Simulation summary

Formula, Case, Method, Remark, Highest harmonic vibrational frequency of H [cm^-1], Bader charge of H [e]
H_i in a-Al-Sn-Zn-O (Al:Sn:Zn = 1:2:4), "total charge -1, r(H–Zn) = 1.86 Å, r(H–Sn) = 1.88 Å, r(H···O) = 2.50 Å to the nearest O", DFT-r2SCAN, a learned potential made the glass; this method's wavenumbers just missed their lab check, 1449, -0.46
an O vacancy holding one H in amorphous In-Hf oxide (In:Hf = 5:1), "charge +1, with H bonded to In at 1.70 Å, and 2.40 Å from the nearest O", DFT-r2SCAN, a learned potential made the glass; this method's wavenumbers just missed their lab check, 1863, -0.29